DFT results

Au2Ag (Cmcm) | PET-OMAD-S (machine-learned potential) | enthalpy of formation: -0.04 eV per atom
Ga4BP5 (R3m) | DFT-PBEsol | m_e*: 0.24 m₀
AlAs₃Ga₆P₄ (No. 44), Ge_P (site 2 of 4), 1 of 8 replaced | DFT (r2SCAN) | a-axis lattice constant: 3.923 Å | b-axis lattice constant: 3.923 Å | c: 39.17 Å | average distance from the dopant site to its 4 nearest neighbors: 2.424 Å | change in average atomic volume: 0.991 %
InGa5N3As3 (P3m1), Si substituting for N (site 1 of 3), 1 in 12 | revPBE0 | calculated HOMO-LUMO gap: 0.000 eV
CdSe₅Sn₄ (No. 87), (100) surface, t_film = 18.6 Å | DFT (r2SCAN) | surface energy: 0.24 J m⁻²
Cd₅Se₄Te₂Zn (No. 8), neutral V_Cd (site 4 of 5), 36-site supercell | DFT (r2SCAN) | mean outward displacement of first-shell atoms from the defect site: -0.140 Å | maximum host-atom displacement Δr_max: 0.178 Å
ordered In₀.₂₅Al₀.₇₅As (No. 156) | PET-OMat-S (machine-learned potential) | atomic volume: 24.9 A^3/atom
InPtSr, film, in (001) orientation,, with a thickness of about 14 Å, orientation given in the ordered crystal's own axes | DFT-PBEsol | electronic density of states near the Fermi level (within about 0.2 eV): 0.497 states/eV per atom
AlPtY (No. 62), (010) surface, t_film = 4.4 Å | DFT-PBEsol | surface energy: 1.60 J m⁻²
In₃La₅ (No. 140) | DFT-PBEsol | atomic volume: 31.0 A^3/atom
L12 TiPt3 (Pm-3m) | OFR2 | electronic density of states near the Fermi level (within about 0.4 eV): 0.702 states/eV per atom
Ru8GeSi7 (P4/mmm), neutral Ge-on-Si antisite (site 1 of 5), 32-atom cell | DFT (r2SCAN) | electronic density of states near the Fermi level (within about 0.4 eV): 0.154 states/eV per atom
CaHf₄S₈ (No. 166), Zr_Hf (site 1 of 2), 1 of 8 replaced | DFT-PBEsol | electronic density of states near the Fermi level (within about 0.4 eV): 0.305 states/eV per atom
Al₃Co₃Li₃Nb₂Ta (No. 9) | DFT-PBEsol | enthalpy of formation: -0.19 eV per atom
TlCO₂H (No. 52), (001) surface, t_film = 8.7 Å | hybrid DFT (HSE06) | surface energy: 0.19 J m⁻²
alpha-Ti (P63/mmc), Sr substituting for Ti, 3.12% Sr | DFT (LDA) | electronic density of states near the Fermi level (within about 0.4 eV): 1.363 states/eV per atom